r2SCAN meta-GGA gives the recoil ejection of SiF from the surface of F-modified H-Si(111) (originally one H on each top Si, 2.6 F/nm² in place of H) (recoil group: whole SiF, direction: outward normal, Si-Si bonds to surface: 3, depth of group's Si below highest atom: 1.62 Å, cell: 1.15 nm², temperature: 0 K) (remark: this method missed its lab check on differences between elements' cohesive energies) a frozen-atom removal energy (to take neutral SiF far away with every atom frozen) of 6.27 eV.